First-principles data

r2SCAN ΔSCF on HSE06 geometries run on SiO2 on Si3N4, Si atom (bonded to 1 O at 1.64 Å and 3 N at 1.75 to 1.78 Å; 3.6 Å from the defect's centre; 1.6 Å into the amorphous Si3N4 from the interface) at an N vacancy with added Cl (charge +2; 1.9 Å into the amorphous SiO2 from the interface) in a stack (remark: atoms' shifts narrowly missed their lab check; one small model of the interface; atoms move off their sites; the frozen core made Si's shifts 12% too large in test molecules) finished: defect-induced shift in the Si 2p binding energy of the same atom = 1.37 eV
r2SCAN with half a core hole run on InGaZnO4 in a low-density amorphous state at 5.24 g/cm³, O atom (neighbours Ga at 1.79 Å (which has 4 O), Zn at 1.87 Å (4 O), In at 2.15 Å (5 O)), quenched structure 6, no defects, broadening of 1 eV, energy axis shifted so the ZnO peak matches experiment (remark: not checked against measurements; a learned potential made the glass) finished: O K-edge absorption cross section at the 1st of 2 peaks = 1.16 Mb, peak absorption cross section at the oxygen K edge (2nd peak out of 2) = 0.59 Mb
rev-vdW-DF2 run on HfCpCl adsorbed on Si-terminated HfSi(210) (axes b < c < a) finished: intramolecular Hf–Cl bond length of the adsorbed species = 2.48 Å
TASK run on an O vacancy with added Cl near the interface of amorphous ZrO2 on amorphous Al2O3, 0.1 Å into the amorphous Al2O3 from interface 1 (remark: one site in one model; the same calculation in HSE06 missed its lab check) finished: +1/0 trap level above the valence band edge of amorphous ZrO2 = 4.16 eV
transition-state theory on HSE06-D3(BJ)//r2SCAN+rVV10 with a ωB97M-V cluster correction run on Si0.5Ge0.5(100)-2×1 with one H saturating the dangling bond of each dimer atom, etch step Cl2(g) → Cl (on the site's neighbour Ge) + Cl (on the site's own Si), with the surface's Si-Ge parted (the first reaction of Cl2 near the Si-Si back bond of (*Ge)(*GeH)(*Si)SiH), at a site with one Si that starts bonded to H at 1.49, Si at 2.36, Ge at 2.40 and Ge at 2.45 Å, 1.22 nm² cell (remark: r2SCAN+rVV10 missed its lab check on barriers; another bond may react more easily; one random arrangement of the alloy) finished: log base 10 of the number of barrier crossings per second per open site from the gas at 25 °C and 1 Torr = -9.4, log base 10 of the number of barrier crossings per second per open site from the gas at 250 °C and 1 Torr = -4.1, log base 10 of the number of barrier crossings per second per open site from the gas at 600 °C and 1 Torr = -1.1, log10 of the elementary-step rate constant in s⁻¹ from the adsorbed state at T = 25 °C = -2.5, log10 of the elementary-step rate constant in s⁻¹ from the adsorbed state at T = 250 °C = 3.9
PBEsol run on zinc blende ZnO with In on 12.5% of the cation sites and compensating vacancies on 6.25% of the cation sites, stress-free, one quasi-random Zn39In6O48 cell (remark: not checked against measurements) finished: relative energy with respect to the wurtzite phase = 23.3 meV per formula unit
r2SCAN+rVV10 on r2SCAN geometries run on single La atom inserted into an amorphous SiCN:H network with 21 at.% H, q = +1, EF = Eg/2 above the VBM, average of the lowest-energy sites of all cells (remark: not checked against measurements; the glass is a bond-switching model; the guest binds to a flaw of the glass in some cells; the glass settled further in some cells) finished: E_sol (ref. bulk La) = -4.22 eV, dissolution energy with respect to a free La atom = -8.44 eV
optB88-vdW//rev-vdW-DF2 run on the reaction Al(N(CH3)2)3* + ZrBr4* → Al(N(CH3)2)3Br* + ZrBr3* on Al-terminated D023-ZrAl3(110) (remark: this method puts whole depositions too far uphill) finished: energy change of the surface reaction, each species adsorbed on its own = 0.78 eV
r2SCAN run on amorphous Ga-Zn oxide (Ga:Zn = 1:5), Zn atom (bonded to 4 O; 3.33 Å from the defect) at an O vacancy (charge +2; the missing O was bonded to 4 Zn; nearest metals Zn at 1.9 Å, Zn at 2.0 Å, Zn at 2.3 Å, Zn at 2.4 Å and Ga at 2.9 Å) (remark: not checked against measurements; a learned potential made the glass; without the cell's charged background, about 0.2 eV higher per unit of positive charge; with the core hole its sign may differ) finished: initial-state contribution to the Zn 1s binding energy shift from the average over Zn atoms in the defect-free film = -0.58 eV, initial-state ΔBE(Zn 1s) vs. the same atom without the defect = 0.11 eV
RPBE on rescaled PBEsol geometries run on W [#229], [0-11] step (for a miscut toward (100)) on the (211) surface, single-layer height, without reconstruction (remark: the same calculation in r2SCAN+rVV10 missed its lab check; not converged with the slab's thickness or the k-mesh; depends on the convention for the terraces' area, here their perpendicular projection) finished: edge energy per length divided by that of the step parallel to [-111] = 2.19
r2SCAN run on cubic Y2O3 [Ia-3], Ni on Y's site, on the Y site with 6 O neighbours at a mean 2.28 Å, net spin 2 μB at charge -1 and 1 μB at charge -2, in a metastable form at charge -1 (remark: one vibration describes it poorly; the host also self-traps holes; from an extrapolated curve; such barriers missed their lab check, and real ones can be far lower) finished: classical thermal barrier for hole capture from the 1D configuration-coordinate model, starting charge state -2 = 1.21 eV, Marcus-theory energy barrier to hole capture, initial charge -2 = 0.59 eV
ωB97M-V/SMD//B3LYP-D4 run on Si-H bond oxidation by HOCl in aqueous solution (Si cluster model SiH(SiH3)2-H), one-step oxidation, [etchant] = 1 M, 3 extra explicit H2O (remark: this method missed its lab check) finished: Gibbs energy of the transition state relative to the separated reactants (Si-O forms, H-O forms, Si-H breaks, O-Cl breaks and H transfer, 25 °C) = 140.8 kJ/mol